DFT results

When the (100) face of Sc2Pd2Ga (Immm) (4.3 Å film) is calculated with PBEsol, the N(E) within ~0.2 eV of EF is 0.828 states/eV per atom.

When Zr2WGe2 (P4/mbm) is calculated with WC, the N(E) within ~0.2 eV of EF is 0.312 states/eV per atom.

We ran optB86b-vdW on a (100)-oriented slab of Sc2Pt5Zn (about 8 Å thick (on the ordered crystal's own axes)) and found that its N(E) within ~0.2 eV of EF is 0.387 states/eV per atom.

We ran vdW-DF2 on the (11-20) surface of LaYNi4Sn2 (P-6m2) (10.9 Å film) and found that its N(E) within ~0.2 eV of EF is 0.846 states/eV per atom.

When the (010) surface of HfCo6Zn5 (Cmmm) (6.1 Å film) is calculated with r2SCAN (remark: doubtful: the cells may be in different spin or electronic states, so their differences needn't come from the stated change), the N(E) within ~0.2 eV of EF is 0.742 states/eV per atom.

When the (110) face of Fe2Al (I41/amd) (5.0 Å film) is calculated with r2SCAN, the N(E) within ~0.2 eV of EF is 0.519 states/eV per atom, the spin polarisation of the electronic states near the Fermi level is -42.21 % and the maximum local spin moment is 2.962 Bohr magnetons.

When Hf2TiN2 (C2/m) is calculated with WC, the N(E) within ~0.2 eV of EF is 0.429 states/eV per atom.

We ran r2SCAN on the (10-11) surface of La4InGa2 (R-3m) (4.5 Å film) and found that its N(E) within ~0.2 eV of EF is 1.147 states/eV per atom.

We ran HISS+SOC on the (001) face of Sn3AsTe2 (C2/m) (13.1 Å film) and found that its N(E) within ~0.2 eV of EF is 0.311 states/eV per atom.

When the (110) surface of NbNi2Al (P4/mmm) (5.9 Å film) is calculated with r2SCAN (remark: doubtful), the N(E) within ~0.2 eV of EF is 0.614 states/eV per atom.

When the (001) face of ScFe4P2 (P42/mnm) (8.8 Å film) is calculated with r2SCAN, the N(E) within ~0.2 eV of EF is 0.562 states/eV per atom, the spin polarisation of the electronic states near the Fermi level is -50.15 % and the maximum local spin moment is 2.848 Bohr magnetons.

When the (10-10) face of Zr6GeBi2 (P-62m) (6.6 Å film) is calculated with r2SCAN (remark: doubtful: the average over energy may be far from the value at the Fermi level itself, and can even change the other way), the N(E) within ~0.2 eV of EF is 0.950 states/eV per atom.

When the (001) surface of Mg5In6Ga (Immm) (20.2 Å film) is calculated with r2SCAN (remark: doubtful), the N(E) within ~0.2 eV of EF is 0.360 states/eV per atom.

We ran PBEsol on the (001) face of W3Cr2 (P4/mmm) (7.6 Å film) and found that its N(E) within ~0.2 eV of EF is 1.164 states/eV per atom.

When a (100) film of Au3Ag8 (about 9 Å thick ({510} on the underlying cubic axes), with Zn for the outermost Ag) is calculated with LDA, the N(E) within ~0.2 eV of EF is 0.277 states/eV per atom.

When the (110) face of Zr4NbZn5 (P4/mmm) (9.5 Å film) is calculated with r2SCAN+SOC, the N(E) within ~0.2 eV of EF is 0.759 states/eV per atom.

When a (110)-oriented slab of MgNi2Ga (about 8 Å thick, with Al for the outermost Ga) is calculated with r2SCAN (remark: doubtful), the N(E) within ~0.2 eV of EF is 0.462 states/eV per atom.

When the (100) face of Hf2NiZnN (P4/nmm) (11.9 Å film) is calculated with r2SCAN+SOC, the N(E) within ~0.2 eV of EF is 0.461 states/eV per atom.

We ran PBEsol on the (101) face of Fe5AlSi4 (P4/mmm) (10.8 Å film) and found that its N(E) within ~0.2 eV of EF is 0.491 states/eV per atom, its spin polarisation of the electronic states near the Fermi level is -7.52 % and its maximum local spin moment is 2.207 Bohr magnetons.

When the (100) face of Sc2Co2Si (Immm) (7.5 Å film) is calculated with HSE06, the N(E) within ~0.2 eV of EF is 0.588 states/eV per atom.

We ran LDA on Au4Ag3In2 (C2/m) and found that its N(E) within ~0.2 eV of EF is 0.306 states/eV per atom.

When the (101) face of Sc5RhGa4 (P4/mmm) (12.9 Å film) is calculated with HSE12 (remark: doubtful), the N(E) within ~0.2 eV of EF is 0.256 states/eV per atom.

When the (100) face of Zr4CoPt (I422) (13.0 Å film) is calculated with LDA, the N(E) within ~0.2 eV of EF is 1.242 states/eV per atom.

We ran r2SCAN on the (11-20) surface of Zr4ZnInC2 (P-6m2) (5.0 Å film) and found that its N(E) within ~0.2 eV of EF is 0.789 states/eV per atom.